Relaxed structures from a DFT study of these cases:
- an N vacancy with added 2 H near the interface of Al2O3 on GaN(0001)
- an N vacancy near the interface of Al2O3 on GaN(0001)

They can include metastable forms and reference structures, such as a clean host or a free molecule. Learned potentials proposed many of the starting structures, and made any amorphous part.

A periodic cell (Al52Ga75H6N74O79, charge +3), relaxed in r2SCAN:
286
Lattice="11.4785 0 0 -0.4415 11.47 0 -0.3313 -0.3754 23.6772" pbc="T T T"
N 7.851 5.494 0.042
N 0.798 10.093 0.029
N 8.736 2.454 0.107
N 2.541 3.992 0.061
N 10.947 4.782 0.103
N 6.538 0.172 0.22
N 0.335 1.681 0.173
N 4.753 6.261 0.165
N 6.964 8.552 0.161
N 3.906 9.363 0.173
N 1.69 7.053 0.283
N 10.039 7.833 0.304
N 9.15 10.888 0.287
Ga 5.16 1.48 0.649
Ga 1.226 5.216 0.626
Ga 2.159 2.171 0.65
Ga 10.471 2.994 0.729
Ga 7.354 3.733 0.654
Ga 4.334 4.463 0.71
Ga 2.549 10.625 0.714
Ga 8.293 0.731 0.833
Ga 9.561 6 0.76
Ga 6.557 6.75 0.757
Ga 3.513 7.58 0.779
Ga 0.334 8.377 0.778
Ga 5.67 9.834 0.799
Ga 10.96 11.335 0.777
Ga 8.677 9.09 0.877
N 2.104 2.176 2.643
N 5.184 1.445 2.656
N 10.501 2.96 2.699
N 7.406 3.735 2.671
N 4.338 4.494 2.691
N 9.587 6.018 2.726
N 6.518 6.796 2.734
N 3.468 7.583 2.747
N 0.352 8.37 2.731
N 5.653 9.866 2.749
N 2.538 10.62 2.692
N 10.942 11.38 2.736
N 8.283 0.69 2.772
N 8.73 9.081 2.828
N 1.22 5.317 2.884
Ga 3.444 0.917 3.322
Ga 8.715 2.477 3.349
Ga 5.669 3.204 3.32
Ga 2.682 3.85 3.315
Ga 7.814 5.506 3.348
Ga 1.709 7.191 3.274
Ga 10.072 7.789 3.306
Ga 3.884 9.391 3.349
Ga 6.505 0.193 3.356
Ga 0.345 1.691 3.353
Ga 10.81 4.718 3.362
Ga 4.769 6.271 3.352
Ga 6.947 8.575 3.379
Ga 0.794 10.149 3.389
Ga 9.169 10.886 3.378
H 1.325 5.157 3.896
N 10.344 7.628 5.25
N 6.501 0.19 5.313
N 3.417 0.946 5.285
N 0.337 1.659 5.314
N 8.73 2.499 5.311
N 5.634 3.239 5.284
N 2.525 3.99 5.285
N 10.941 4.725 5.325
N 7.84 5.544 5.307
N 4.714 6.298 5.305
N 6.886 8.596 5.334
N 3.823 9.362 5.302
N 0.784 10.062 5.333
N 9.159 10.906 5.342
H 9.988 8.495 5.645
Ga 4.312 4.5 5.94
Ga 8.25 0.751 5.972
Ga 5.174 1.465 5.955
Ga 2.089 2.167 5.985
Ga 10.495 2.915 5.997
Ga 7.392 3.757 5.961
Ga 9.598 5.976 5.999
Ga 6.505 6.795 5.972
Ga 3.419 7.584 5.958
Ga 0.638 8.209 5.957
Ga 5.547 9.904 5.972
Ga 2.526 10.652 5.977
Ga 10.946 11.345 6.016
Ga 1.175 5.095 6.108
Ga 8.372 9.393 6.134
N 8.283 0.667 7.913
N 5.166 1.45 7.891
N 2.087 2.194 7.929
N 10.512 2.944 7.941
N 7.408 3.742 7.901
N 4.303 4.504 7.867
N 9.597 6.015 7.918
N 6.526 6.811 7.899
N 3.407 7.563 7.887
N 0.372 8.283 7.895
N 8.735 9.098 7.946
N 5.619 9.879 7.906
N 2.523 10.627 7.912
N -0.082 -0.112 7.953
N 1.209 5.245 7.989
Ga 5.632 3.227 8.521
Ga 4.756 6.287 8.508
Ga 6.498 0.207 8.578
Ga 3.419 0.924 8.598
Ga 8.725 2.452 8.566
Ga 2.588 3.95 8.582
Ga 10.871 4.731 8.626
Ga 7.825 5.525 8.586
Ga 1.679 7.05 8.626
Ga 10.077 7.779 8.574
Ga 6.931 8.598 8.577
Ga 3.846 9.366 8.557
Ga 0.789 10.07 8.621
Ga 9.194 10.906 8.632
Ga 0.343 1.658 8.652
N 5.627 3.249 10.435
N 4.772 6.317 10.415
N 6.478 0.251 10.51
N 3.392 0.915 10.537
N 8.737 2.447 10.489
N 2.598 3.967 10.514
N 7.807 5.533 10.53
N 10.065 7.756 10.516
N 6.975 8.663 10.476
N 3.845 9.368 10.478
N 9.208 10.887 10.55
N 0.337 1.626 10.627
N 10.869 4.738 10.568
N 1.695 7.019 10.572
N 0.79 10.006 10.572
Ga 1.222 5.205 11.03
Ga 7.388 3.714 11.069
Ga 4.378 4.551 11.091
Ga 6.5 6.859 11.11
Ga 3.488 7.587 11.111
Ga 8.768 9.105 11.116
Ga 5.618 9.929 11.089
Ga 8.265 0.669 11.21
Ga 5.132 1.519 11.188
Ga 2.117 2.197 11.214
Ga 10.47 2.917 11.175
Ga 2.527 10.601 11.223
Ga 9.529 6.024 11.295
Ga 0.329 8.231 11.273
Ga -0.511 11.263 11.329
H 8.292 0.598 12.739
O 1.107 5.025 12.846
O 7.318 3.348 12.877
O 4.804 4.788 12.912
O 6.586 7.391 12.857
O 3.898 7.518 12.896
O 9.084 8.955 12.93
O 5.318 10.021 12.888
O 4.751 1.953 12.953
O 1.831 2.441 13.031
O 10.4 3.004 13.093
O 9.041 6.131 13.136
O -0.246 10.708 13.111
O 2.544 10.816 13.087
O 0.223 7.838 13.151
Al 8.146 7.674 13.692
Al 5.611 3.307 13.759
Al 0.525 3.585 13.806
Al 5.299 8.413 13.829
Al 8.729 2.905 13.91
Al 4.062 6.072 13.919
Al 0.859 6.383 13.95
Al 4.142 10.93 13.966
Al 10.574 9.198 14.098
Al 1.138 11.102 14.34
Al 2.881 2.373 14.485
O 2.459 6.184 14.745
O 8.677 1.33 14.762
O -0.263 5.237 14.844
Al 9.363 5.736 14.919
O 6.969 8.637 14.865
O 5.566 0.488 15.01
O 4.133 3.594 14.984
O 4.257 9.445 14.983
O 5.086 6.87 15.085
O 9.639 7.624 15.108
O 3.098 0.709 15.183
O 0.46 0.75 15.244
O 6.673 2.985 15.226
O 8.98 4.033 15.191
O 0.706 9.56 15.227
O 9.451 10.261 15.234
O 1.401 3.124 15.338
Al 10.175 0.52 15.4
Al 7.049 1.182 15.6
O 7.551 5.966 15.674
Al 7.965 9.659 15.951
Al 6.508 7.335 16.144
Al 7.46 4.241 16.286
Al 4.528 0.852 16.499
Al 2.484 6.525 16.479
Al 0.66 2.032 16.65
Al -0.093 5.163 16.644
O 7.262 11.108 16.576
Al 4.325 3.965 16.713
Al 4.103 9.191 16.673
O 10.346 1.568 16.819
O 0.766 6.679 16.783
O 2.659 8.222 16.864
Al 0.962 8.941 16.869
O 9.775 5.837 16.996
Al 9.594 7.615 17.031
O 7.962 8.294 17.102
O 6.159 1.465 17.215
O 3.806 2.368 17.265
O 5.902 4.54 17.35
O 3.187 5.205 17.418
O 5.347 8.077 17.369
O 10.739 8.896 17.442
O 0.15 3.678 17.532
O 4 10.776 17.48
O 8.493 3.845 17.783
Al 9.487 2.451 18.043
Al 7.125 0.365 18.087
O 1.527 1.441 18.16
O 1.539 9.817 18.454
Al 9.058 5.368 18.72
O 8.483 1.168 18.772
Al 3.273 2.302 18.945
O 9.682 7.199 19.041
Al 5.073 7.681 19.07
Al 10.283 9.337 19.104
Al 1.545 -0.039 19.176
Al 5.879 4.633 19.168
O 5.913 10.788 19.269
O -0.623 11.049 19.281
Al 0.32 3.463 19.374
O 2.157 3.672 19.445
Al 2.913 5.335 19.367
O 4.635 6.011 19.428
O 1.633 6.64 19.433
O 8.699 10.128 19.406
Al 4.104 10.653 19.369
O 10.543 2.221 19.477
O 3.747 8.812 19.466
O 3.395 0.593 19.609
O 10.673 4.936 19.568
Al 1.934 8.447 19.642
Al 9.87 0.511 19.687
O 4.809 3.261 19.659
O 7.512 5.206 19.712
Al -0.217 6.681 19.852
Al 7.12 9.68 19.869
O 6.501 8.087 19.953
O 0.097 8.52 20.094
O 1.58 -0.294 21.13
O 6.723 2.052 21.348
O 0.523 3.576 21.335
O 3.017 5.173 21.319
O 3.987 10.624 21.338
O 9.341 0.64 21.425
Al 5.239 2.925 21.513
O 2.028 8.624 21.479
Al 3.168 0.449 21.646
O 3.425 2.276 21.569
O 8.933 3.853 21.592
O 5.791 4.753 21.55
Al 7.58 5.127 21.627
O 10.807 6.342 21.605
O 7.236 9.756 21.649
O 8.018 6.91 21.743
Al 0.47 9.586 21.741
Al 2.244 3.629 21.778
Al 10.587 4.521 21.813
O 4.837 7.636 21.761
O 10.027 9.265 21.775
Al 8.338 2.124 21.887
Al 6.632 8.067 21.88
Al 4.478 5.894 21.962
Al 3.664 8.995 21.975
Al 9.618 7.535 22.141
Al 8.761 10.48 22.131
H -0.025 1.28 22.828
H 6.242 -0.229 22.875
H 1.365 6.713 22.935
N 3.096 0.504 23.641
N 5.269 2.855 23.653

A periodic cell (Al52Ga75H6N74O79, charge +3), relaxed in r2SCAN:
286
Lattice="11.4785 0 0 -0.4415 11.47 0 -0.3313 -0.3754 23.6772" pbc="T T T"
N 10.907 4.789 -0.001
N 8.74 2.467 0.123
Ga 1.22 5.247 0.106
N 7.857 5.505 0.057
N 0.803 10.089 0.064
N 6.543 0.177 0.236
N 0.339 1.702 0.177
N 4.744 6.277 0.204
N 1.697 7.097 0.195
N 6.97 8.559 0.168
N 3.903 9.356 0.205
N 10.054 7.843 0.324
N 9.155 10.899 0.296
Ga 5.168 1.489 0.667
Ga 2.159 2.204 0.661
Ga 10.481 3.024 0.736
Ga 7.356 3.746 0.679
Ga 4.32 4.472 0.73
Ga 2.557 10.64 0.737
Ga 9.577 6.013 0.777
Ga 6.562 6.761 0.782
Ga 5.676 9.836 0.82
Ga 10.965 11.353 0.784
Ga 8.301 0.74 0.854
Ga 3.487 7.578 0.855
Ga 0.344 8.368 0.857
Ga 8.685 9.099 0.894
H 1.241 5.637 2.071
N 5.195 1.46 2.666
N 2.113 2.244 2.653
N 10.515 3.012 2.709
N 7.402 3.746 2.687
N 4.303 4.506 2.708
N 9.621 6.029 2.75
N 2.558 10.655 2.704
N 10.951 11.412 2.732
N 8.298 0.708 2.786
N 6.533 6.803 2.75
N 3.426 7.585 2.811
N 0.375 8.353 2.81
N 8.734 9.104 2.825
N 5.665 9.873 2.767
N 1.239 5.368 3.05
Ga 3.443 0.969 3.325
Ga 0.357 1.729 3.347
Ga 5.649 3.228 3.326
Ga 6.518 0.206 3.365
Ga 8.732 2.498 3.362
Ga 2.586 3.974 3.375
Ga 10.888 4.76 3.427
Ga 7.841 5.512 3.358
Ga 4.771 6.281 3.351
Ga 10.059 7.815 3.382
Ga 6.965 8.584 3.411
Ga 3.892 9.402 3.36
Ga 0.807 10.18 3.362
Ga 9.185 10.901 3.399
Ga 1.713 7.198 3.628
N 6.526 0.196 5.319
N 3.436 0.962 5.293
N 0.349 1.704 5.318
N 8.743 2.473 5.328
N 5.646 3.241 5.294
N 2.548 3.993 5.336
N 7.859 5.528 5.324
N 4.752 6.292 5.314
N 3.882 9.384 5.32
N 0.817 10.151 5.305
N 10.923 4.754 5.381
N 10.13 7.808 5.358
N 6.989 8.592 5.363
N 9.194 10.879 5.356
Ga 0.476 8.335 5.796
Ga 11.39 -0.08 5.993
Ga 8.293 0.682 5.972
Ga 5.197 1.462 5.951
Ga 2.106 2.177 5.991
Ga 10.489 2.934 6.008
Ga 7.41 3.738 5.954
Ga 4.332 4.5 5.951
Ga 9.602 6.047 5.992
Ga 6.547 6.804 5.962
Ga 3.527 7.617 5.961
Ga 8.775 9.094 5.979
Ga 5.665 9.894 5.964
Ga 2.564 10.665 5.971
Ga 1.179 5.088 6.067
H -0.304 7.835 7.795
N 0.588 8.319 7.769
N -0.09 -0.11 7.949
N 8.291 0.658 7.926
N 5.165 1.445 7.896
N 2.086 2.192 7.943
N 7.403 3.712 7.906
N 4.312 4.504 7.884
N 6.546 6.809 7.908
N 3.457 7.564 7.878
N 8.727 9.093 7.943
N 5.609 9.897 7.906
N 2.523 10.63 7.915
N 10.513 2.952 7.96
N 1.21 5.256 7.972
N 9.581 6.011 7.951
Ga 5.623 3.212 8.527
Ga 4.784 6.279 8.511
Ga 6.9 8.634 8.543
Ga 6.504 0.214 8.578
Ga 3.422 0.926 8.598
Ga 8.731 2.435 8.57
Ga 2.587 3.95 8.574
Ga 10.882 4.735 8.637
Ga 7.783 5.467 8.591
Ga 1.764 7.012 8.606
Ga 3.85 9.38 8.552
Ga 0.79 10.114 8.618
Ga 9.184 10.885 8.621
Ga 0.339 1.659 8.653
Ga 9.597 7.683 8.829
N 5.618 3.241 10.446
N 4.772 6.316 10.422
N 6.47 0.252 10.518
N 3.384 0.908 10.542
N 8.734 2.445 10.498
N 2.594 3.968 10.512
N 7.803 5.523 10.546
N 6.97 8.665 10.47
N 3.836 9.367 10.477
N 0.332 1.618 10.632
N 10.866 4.737 10.586
N 1.69 7.02 10.553
N 10.014 7.743 10.634
N 0.776 9.996 10.565
N 9.203 10.883 10.558
Ga 1.221 5.203 11.033
Ga 7.378 3.699 11.078
Ga 4.373 4.548 11.093
Ga 6.497 6.863 11.115
Ga 3.49 7.588 11.113
Ga 5.606 9.931 11.089
Ga 8.257 0.673 11.214
Ga 5.12 1.513 11.197
Ga 2.11 2.196 11.207
Ga 10.468 2.907 11.181
Ga 8.718 9.15 11.2
Ga 2.519 10.597 11.225
Ga 0.333 8.227 11.275
Ga -0.519 11.26 11.336
Ga 9.517 5.971 11.368
H 8.287 0.589 12.743
O 1.109 5.025 12.849
O 7.312 3.337 12.887
O 4.802 4.782 12.918
O 6.593 7.392 12.866
O 3.899 7.515 12.899
O 5.314 10.017 12.891
O 4.723 1.956 12.966
O 1.824 2.435 13.025
O 9.061 8.961 12.989
O 10.398 3.004 13.102
O 0.217 7.828 13.148
O -0.251 10.701 13.121
O 2.536 10.802 13.091
O 9.03 6.111 13.182
Al 8.14 7.655 13.733
Al 5.606 3.301 13.768
Al 0.529 3.58 13.808
Al 5.301 8.412 13.837
Al 8.725 2.899 13.922
Al 4.064 6.07 13.921
Al 0.861 6.38 13.955
Al 4.135 10.923 13.974
Al 10.569 9.196 14.129
Al 1.135 11.089 14.352
Al 2.895 2.357 14.462
O 2.462 6.179 14.747
O 8.678 1.322 14.772
O -0.253 5.23 14.853
O 6.964 8.629 14.885
O 5.564 0.483 15.012
O 4.131 3.582 14.992
Al 9.369 5.726 14.964
O 4.257 9.439 14.988
O 5.083 6.863 15.093
O 9.638 7.619 15.133
O 3.101 0.696 15.182
O 6.671 2.974 15.228
O 8.972 4.023 15.206
O 0.7 9.54 15.232
O 0.467 0.734 15.273
O 1.412 3.11 15.332
O 9.457 10.265 15.267
Al 10.18 0.526 15.421
Al 7.048 1.171 15.604
O 7.55 5.964 15.695
Al 7.968 9.65 15.969
Al 6.502 7.331 16.163
Al 7.446 4.233 16.29
Al 4.527 0.846 16.506
Al 2.498 6.532 16.476
Al -0.066 5.182 16.648
O 7.252 11.098 16.581
Al 0.676 2.044 16.659
Al 4.308 3.954 16.72
Al 4.109 9.191 16.681
O 10.352 1.617 16.814
O 0.77 6.719 16.761
O 2.67 8.223 16.87
Al 0.956 8.903 16.872
O 9.789 5.817 16.993
Al 9.586 7.602 17.068
O 7.957 8.286 17.121
O 6.158 1.461 17.219
O 3.8 2.357 17.287
O 5.888 4.532 17.344
O 3.162 5.194 17.423
O 5.347 8.076 17.38
O 0.217 3.717 17.547
O 10.731 8.891 17.455
O 4.009 10.772 17.485
O 8.476 3.842 17.792
Al 7.112 0.35 18.092
Al 9.456 2.441 18.051
O 1.504 1.473 18.201
O 1.525 9.811 18.455
Al 9.042 5.354 18.73
O 8.476 1.149 18.77
Al 3.337 2.294 18.99
O 9.677 7.152 19.024
Al 5.075 7.681 19.083
Al 10.312 9.38 19.106
Al 1.56 -0.035 19.184
Al 5.88 4.638 19.163
O 5.915 10.771 19.277
O -0.615 11.078 19.29
Al 0.346 3.423 19.355
Al 2.918 5.353 19.37
O 4.637 6.009 19.402
O 1.614 6.634 19.425
O 8.713 10.125 19.408
Al 4.108 10.632 19.383
O 10.524 2.23 19.474
O 2.196 3.658 19.509
O 3.737 8.8 19.464
O 3.399 0.566 19.595
O 10.649 4.896 19.618
Al 9.865 0.516 19.702
O 4.845 3.254 19.668
O 7.496 5.222 19.714
Al 1.925 8.447 19.652
Al -0.23 6.686 19.855
Al 7.135 9.671 19.878
O 6.502 8.085 19.965
O 0.087 8.518 20.095
O 1.59 -0.306 21.142
O 0.526 3.575 21.327
O 3.027 5.192 21.31
O 3.982 10.599 21.349
O 9.339 0.642 21.433
O 6.704 1.993 21.37
O 3.462 2.24 21.524
Al 5.259 2.915 21.547
O 2.022 8.607 21.493
O 8.869 3.83 21.551
O 5.781 4.755 21.573
O 10.793 6.344 21.592
Al 3.178 0.427 21.676
Al 2.286 3.596 21.651
Al 10.52 4.506 21.659
Al 7.562 5.14 21.651
O 7.248 9.756 21.653
O 8.026 6.916 21.753
O 4.836 7.631 21.768
O 10.038 9.272 21.79
Al 0.47 9.586 21.779
Al 8.316 2.109 21.91
Al 6.634 8.071 21.898
Al 4.473 5.896 22.012
Al 3.658 8.979 22.012
Al 8.766 10.483 22.149
Al 9.627 7.541 22.168
H -0.02 1.308 22.833
H 6.25 -0.221 22.891
H 1.433 6.971 22.878
N 2.24 3.611 23.635
N 3.098 0.519 23.652
N 5.266 2.868 23.664

A periodic cell (Al52Ga75H6N74O79, charge +2, net moment 1 μB), relaxed in r2SCAN:
286
Lattice="11.4785 0 0 -0.4415 11.47 0 -0.3313 -0.3754 23.6772" pbc="T T T"
N 7.888 5.478 0.034
N 0.803 10.072 0.039
N 8.763 2.447 0.109
N 2.544 3.981 0.052
N 10.968 4.774 0.111
N 4.781 6.246 0.145
N 6.988 8.545 0.139
N 6.565 0.167 0.215
N 0.342 1.669 0.182
N 3.928 9.361 0.176
N 1.709 7.05 0.268
N 10.059 7.82 0.302
N 9.168 10.88 0.286
Ga 5.178 1.463 0.649
Ga 2.17 2.163 0.651
Ga 7.377 3.72 0.656
Ga 4.342 4.435 0.677
Ga 1.241 5.209 0.746
Ga 6.596 6.74 0.727
Ga 3.529 7.564 0.745
Ga 2.552 10.617 0.708
Ga 8.32 0.727 0.845
Ga 10.492 3 0.759
Ga 9.596 5.988 0.792
Ga 0.349 8.349 0.813
Ga 5.704 9.827 0.786
Ga 10.975 11.323 0.793
Ga 8.7 9.079 0.877
N 2.123 2.154 2.629
N 4.35 4.438 2.643
N 5.198 1.411 2.653
N 10.531 2.971 2.728
N 7.42 3.711 2.668
N 1.264 5.221 2.731
N 6.59 6.778 2.693
N 3.521 7.552 2.737
N 5.689 9.857 2.732
N 2.533 10.605 2.684
N 10.969 11.35 2.748
N 8.31 0.69 2.779
N 9.641 6.001 2.756
N 0.373 8.296 2.787
N 8.739 9.084 2.807
Ga 2.605 3.909 3.24
Ga 4.866 6.181 3.233
Ga 1.706 7.004 3.209
Ga 3.445 0.911 3.322
Ga 0.369 1.679 3.347
Ga 5.674 3.172 3.31
Ga 7.868 5.474 3.342
Ga 3.913 9.421 3.28
Ga 6.536 0.181 3.363
Ga 8.754 2.479 3.371
Ga 10.965 4.743 3.388
Ga 10.051 7.79 3.387
Ga 6.972 8.559 3.387
Ga 0.804 10.091 3.405
Ga 9.188 10.877 3.398
Ga 3.31 7.444 5.15
N 2.673 3.799 5.201
N 4.771 6.227 5.218
N 6.514 0.151 5.316
N 3.432 0.857 5.292
N 0.352 1.684 5.314
N 8.767 2.479 5.333
N 5.651 3.188 5.279
N 7.802 5.505 5.3
N 9.988 7.817 5.343
N 6.933 8.577 5.333
N 3.834 9.297 5.268
N 9.175 10.881 5.35
H 1.862 4.36 5.443
N 10.956 4.804 5.358
N 0.767 10.054 5.363
Ga 5.185 1.415 5.948
Ga 4.355 4.471 5.918
Ga 6.497 6.799 5.947
Ga 11.367 -0.082 6.009
Ga 8.283 0.687 5.969
Ga 2.116 2.088 5.984
Ga 10.537 2.979 6.002
Ga 7.404 3.716 5.954
Ga 9.512 6.034 5.978
Ga 8.684 9.117 5.991
Ga 5.604 9.839 5.964
Ga 2.536 10.569 5.99
Ga 0.194 8.379 6.101
Ga 0.824 5.909 6.211
H 3.26 7.744 7.127
N 4.286 4.53 7.847
N 8.277 0.68 7.918
N 5.155 1.457 7.891
N 2.078 2.218 7.926
N 7.392 3.748 7.9
N 9.575 6.04 7.927
N 6.503 6.825 7.886
N 8.727 9.105 7.935
N 5.598 9.89 7.907
N 2.512 10.637 7.935
N -0.095 -0.077 7.959
N 10.507 2.974 7.951
N 1.176 5.337 8.016
N 0.297 8.358 8.033
N 3.372 7.612 8.126
Ga 5.614 3.238 8.51
Ga 2.543 4.004 8.528
Ga 4.762 6.29 8.521
Ga 6.942 8.629 8.541
Ga 6.498 0.218 8.567
Ga 3.408 0.953 8.6
Ga 8.718 2.462 8.554
Ga 10.847 4.755 8.636
Ga 7.805 5.534 8.577
Ga 9.999 7.805 8.648
Ga 3.859 9.447 8.636
Ga 9.171 10.894 8.606
Ga 0.329 1.688 8.652
Ga 1.597 7.108 8.749
Ga 0.769 10.135 8.675
N 5.607 3.271 10.428
N 4.756 6.339 10.43
N 6.468 0.267 10.51
N 3.378 0.944 10.544
N 8.723 2.468 10.484
N 2.573 4 10.487
N 7.791 5.548 10.53
N 6.964 8.68 10.464
N 3.839 9.408 10.544
N 9.199 10.9 10.546
N 0.326 1.652 10.635
N 10.851 4.76 10.584
N 10.042 7.768 10.581
N 0.784 10.042 10.619
N 1.67 7.056 10.667
Ga 7.37 3.731 11.063
Ga 4.354 4.569 11.087
Ga 1.202 5.223 11.05
Ga 6.491 6.881 11.104
Ga 3.482 7.613 11.146
Ga 8.744 9.13 11.136
Ga 5.629 9.947 11.107
Ga 8.259 0.689 11.195
Ga 5.126 1.539 11.184
Ga 2.104 2.234 11.212
Ga 10.453 2.937 11.173
Ga -0.093 -0.176 11.341
Ga 9.506 6.032 11.316
Ga 0.3 8.271 11.332
Ga 2.517 10.642 11.256
H 8.288 0.63 12.726
O 4.762 1.967 12.95
O 7.305 3.376 12.878
O 4.771 4.795 12.915
O 1.094 5.037 12.866
O 6.588 7.402 12.857
O 3.893 7.523 12.925
O 5.346 10.015 12.913
O 1.826 2.467 13.043
O 9.066 8.98 12.954
O 10.382 3.01 13.095
O -0.256 10.722 13.122
O 2.552 10.845 13.12
O 9.026 6.137 13.157
O 0.207 7.865 13.209
Al 8.143 7.683 13.702
Al 5.598 3.324 13.758
Al 0.499 3.596 13.816
Al 5.305 8.396 13.844
Al 8.71 2.91 13.906
Al 4.036 6.071 13.943
Al 0.836 6.388 13.975
Al 4.161 10.903 13.969
Al 10.563 9.217 14.118
Al 1.13 11.15 14.344
Al 2.851 2.409 14.519
O 8.65 1.334 14.761
O -0.292 5.234 14.848
O 2.434 6.202 14.774
Al 9.341 5.739 14.939
O 6.964 8.629 14.882
O 5.531 0.493 15.019
O 4.119 3.621 14.997
O 4.253 9.431 14.995
O 5.088 6.86 15.088
O 9.637 7.633 15.123
O 0.419 0.794 15.205
O 3.046 0.754 15.227
O 6.654 2.987 15.229
O 8.971 4.024 15.2
O 0.708 9.628 15.252
O 9.441 10.26 15.253
Al 10.144 0.52 15.394
O 1.37 3.151 15.361
Al 7.023 1.182 15.603
O 7.537 5.954 15.672
Al 7.957 9.652 15.972
Al 6.505 7.324 16.155
Al 7.457 4.231 16.299
Al 4.498 0.856 16.509
Al 2.436 6.511 16.518
O 7.243 11.106 16.574
Al 0.634 2.003 16.652
Al 4.336 3.976 16.73
Al -0.139 5.098 16.651
Al 4.08 9.172 16.684
O 10.325 1.494 16.848
O 0.746 6.561 16.869
O 2.607 8.226 16.868
Al 0.976 9.071 16.901
O 9.741 5.832 16.985
Al 9.614 7.618 17.042
O 7.967 8.283 17.113
O 6.144 1.461 17.219
O 3.806 2.382 17.28
O 5.914 4.539 17.369
O 3.217 5.222 17.434
O 5.332 8.063 17.372
O 10.764 8.906 17.45
O 0.056 3.6 17.528
O 3.982 10.769 17.475
O 8.495 3.83 17.786
Al 7.128 0.377 18.092
O 1.515 1.415 18.145
Al 9.519 2.454 18.051
O 1.56 9.851 18.482
Al 9.065 5.365 18.711
O 8.482 1.179 18.781
Al 3.292 2.315 18.966
O 9.701 7.222 19.029
Al 5.078 7.676 19.079
Al 10.278 9.311 19.126
Al 1.537 -0.023 19.208
Al 5.897 4.631 19.193
O 5.908 10.791 19.261
O -0.623 11.027 19.312
Al 0.315 3.462 19.385
O 2.149 3.675 19.398
Al 2.924 5.327 19.376
O 8.693 10.126 19.378
Al 4.097 10.655 19.365
O 10.551 2.204 19.501
O 10.7 4.953 19.496
O 4.652 6.009 19.451
O 1.666 6.644 19.455
O 3.753 8.811 19.453
O 3.397 0.601 19.611
Al 9.868 0.5 19.685
O 4.821 3.259 19.667
O 7.534 5.21 19.711
Al 1.946 8.446 19.653
Al -0.193 6.67 19.834
O 6.514 8.089 19.943
Al 7.12 9.688 19.864
O 0.119 8.51 20.095
O 1.587 -0.29 21.145
O 6.751 2.056 21.336
O 0.535 3.593 21.318
O 3.039 5.149 21.311
O 3.995 10.623 21.328
O 9.348 0.626 21.424
Al 5.26 2.914 21.526
O 5.82 4.748 21.537
O 2.047 8.636 21.483
O 3.427 2.276 21.555
O 8.966 3.846 21.579
Al 7.614 5.118 21.633
O 10.812 6.321 21.583
O 7.246 9.758 21.639
Al 3.178 0.451 21.654
O 8.036 6.907 21.734
O 4.849 7.637 21.748
Al 2.245 3.629 21.816
O 10.033 9.254 21.759
Al 0.479 9.581 21.753
Al 8.365 2.12 21.889
Al 10.612 4.511 21.882
Al 4.499 5.887 21.94
Al 6.651 8.063 21.871
Al 3.681 8.999 21.981
Al 9.639 7.519 22.144
Al 8.773 10.472 22.137
H -0.035 1.269 22.838
H 6.278 -0.226 22.871
H 1.362 6.709 22.922
N 3.112 0.492 23.635
N 5.293 2.835 23.63
